Computed values

Calculations on Ga2BAsSb2 in Imm2 with PBE+D3(BJ) yield a density of states N(E) averaged over approximately EF ± 0.2 eV of 0.078 states/eV per atom.

With PBE, we obtain for CaCuP in P63/mmc a cell volume per atom of 18.8 Å3/atom.

Calculations on Cl substituting for Se (next to 3 Ge) in a sheet of GeSb2Se4 (1 in 16) with PET-OMat-S (machine-learned potential) yield a ΔE_sub of -0.76 eV.

Calculations on S_{F} in tetragonal ordered Ba0.5Ca0.5FCl in P4mm, tetragonal (1 out of 8) with BLYP yield a net spin magnetization integrated over the cell of 0.999 μ_B and a highest spin magnetic moment among all atomic sites of 0.397 μ_B.